Simulation summary

Li₂HgSnSeTe₃ (Cm), +2.4% axial strain in the [010] direction by DFT (LDA) -> energy relative to the unstrained cell 1.988 meV/atom, uniaxial stress, positive in tension 0.908 GPa
ordered Ga₀.₅Al₀.₅N (P4/mmm), -2% biaxial strain parallel to (100) by rMS-RPBEl -> energy relative to the unstrained cell 14.39 meV/atom, mean in-plane stress, positive in tension -13.20 GPa